crystal  symmetry  system  functional  remark  result
LuAgSe2  P212121  +1.2% uniaxial strain along [100]  PET-OMat-S (machine-learned potential)  -  energy relative to the unstrained cell 0.558 meV/atom; uniaxial stress, positive in tension 0.609 GPa
Ba2SnTiO6  P4mm  +4.5% shear strain between [001] and [100]  rigid-ion Morse (force field)  doubtful  energy relative to the unstrained cell 9.479 meV/atom; shear stress 5.034 GPa
Cu2Cd3P10  R3m  ε_[1-100] = -0.5%, uniaxial  PET-OMat-S (machine-learned potential)  -  energy relative to the unstrained cell 0.148 meV/atom; uniaxial stress, positive in tension -0.527 GPa
Be5Fe2Al4  C2/m  -1.2% (001) biaxial strain  SevenNet-l3i5 (machine-learned potential)  -  energy relative to the unstrained cell 2.493 meV/atom; mean in-plane stress, positive in tension -3.000 GPa
TiSi2C3  P3m1  (0001)-plane biaxial strain: -4.5%, cell clamped out of plane  PET-OMat-S (machine-learned potential)  -  energy relative to the unstrained cell 74.66 meV/atom; mean in-plane stress, positive in tension -25.66 GPa
YAl3O6  R3  ε_[0001] = +2.4%, uniaxial  PBEsol  -  energy relative to the unstrained cell 4.437 meV/atom; uniaxial stress, positive in tension 6.460 GPa
Zn2PCl  P3m1  +2% (0001) biaxial strain  PBEsol+D3(BJ)  -  energy relative to the unstrained cell 7.605 meV/atom; mean in-plane stress, positive in tension 2.861 GPa
HfSe2 (hafnium diselenide)  -  free-standing 2D crystal, biaxial in-plane strain ε = -1%  r2SCAN+SOC  -  energy relative to the unstrained cell 2.893 meV/atom; mean in-plane stress, positive in tension -1.213 N/m
Li2SrTaNbO7  I4mm  -1% uniaxial strain along [001]  MACE-MPA-0 (machine-learned potential)  -  energy relative to the unstrained cell 0.324 meV/atom; uniaxial stress, positive in tension -0.834 GPa
Ba2SrTi3O9  Cmmm  ε_[001] = -1.5%, uniaxial  MACE-MPA-0+D3(BJ) (machine-learned potential)  -  energy relative to the unstrained cell 2.331 meV/atom; uniaxial stress, positive in tension -4.044 GPa
ilmenite cadmium titanium oxide  R-3  -2% (0001) biaxial strain  PBEsol  -  energy relative to the unstrained cell 10.46 meV/atom; mean in-plane stress, positive in tension -6.911 GPa
PdAuSn8  C222  +1.5% biaxial strain in the (100) plane  PET-OMAD-S (machine-learned potential)  -  energy relative to the unstrained cell 3.113 meV/atom; mean in-plane stress, positive in tension 1.312 GPa
ordered Hg0.5Zn0.5S  P3m1  +1.6% uniaxial deformation along [0001], cell otherwise fixed  Stillinger-Weber (force field)  -  energy relative to the unstrained cell 2.095 meV/atom; uniaxial stress, positive in tension 1.790 GPa
InGaO3  Cm  +1.6% uniaxial strain along [001]  CHGNet 0.3.0 (machine-learned potential)  -  energy relative to the unstrained cell 1.069 meV/atom; uniaxial stress, positive in tension 1.442 GPa
antifluorite magnesium plumbide  -  +0.75% (001) biaxial strain  PBEsol  -  energy relative to the unstrained cell 0.799 meV/atom; mean in-plane stress, positive in tension 0.552 GPa
Mn6ZnSnC2  P4/mmm  ε_[100] = +3.6%, uniaxial  MACE-MPA-0 (machine-learned potential)  -  energy relative to the unstrained cell 9.501 meV/atom; uniaxial stress, positive in tension 6.982 GPa